DFT results

formula  space group  functional  remark  result  measured
Sr2Nb2O7  Cmc21  r2SCAN0  -  static relative permittivity 44.0  static permittivity = 48 (at 10 kHz)
NiO  Fm-3m  revPBE  -  static relative permittivity 27.3  static permittivity = 11.9 (bulk)
NaCl-type RbBr  -  PBE0  -  formation enthalpy -1.91 eV per atom  formation enthalpy = -394.6 kJ/mol (cubic, 298 K)
zinc-blende BeTe  -  HSE06+D3  of the electrons alone, at long wavelengths  refractive index 2.63; birefringence magnitude 0.000  refractive index = 2.65 (at 589 nm)